Relaxed structures from a DFT study of a free-standing (110) film of 6 cation layers cut from tetragonal (P42/nmc) HfO2; indexed on a 3.6 × 3.6 × 5.2 Å cell, with 1 H2O taken up on each face per 26 Å² cell

They can include metastable forms, forms that only their symmetry keeps from distorting, and reference structures, such as a clean host or a free molecule. Many lattices were held, and may come from another functional. Learned potentials proposed many of the starting structures, and made any amorphous part.

A film (4 H, 12 Hf and 26 O atoms), relaxed in r2SCAN+rVV10:
42
Lattice="5.0421 0 0 0 5.1571 0 0 0 30.3" pbc="T T F"
H 4.759 4.765 6.987
H 2.42 2.935 7.392
O 1.721 3.55 7.693
O 4.31 4.244 7.653
O 3.711 1.542 7.782
Hf 0.027 2.622 8.742
Hf 2.82 5.138 8.847
O 1.479 1.449 9.657
O 3.823 3.631 10.024
O 1.353 4.042 10.16
O 3.934 1.061 10.254
Hf 2.514 2.494 11.253
Hf 0.06 5.002 11.372
O 1.283 1.015 12.463
O 1.28 3.53 12.614
O 3.783 4.057 12.583
O 3.716 1.535 12.685
Hf 2.527 5.147 13.818
Hf 4.998 2.572 13.885
O 1.18 4.154 15.043
O 3.779 1.015 15.096
O 3.732 3.636 15.129
O 1.23 1.513 15.157
Hf 2.511 2.564 16.345
Hf 5.022 0.004 16.418
O 3.683 1.434 17.547
O 1.243 3.647 17.509
O 3.794 4 17.699
O 1.094 1.124 17.87
Hf 2.455 5.064 18.826
Hf 4.946 2.592 18.965
O 0.876 4.23 19.84
O 3.545 1.222 20.002
O 3.503 3.774 20.238
O 0.866 1.664 20.8
Hf 4.758 5.089 21.409
Hf 2.588 2.48 21.552
O 1.45 4.187 22.405
O 3.43 1.011 22.533
O 4.014 3.584 22.703
H 2.133 4.789 22.766
H 4.601 3.136 23.313
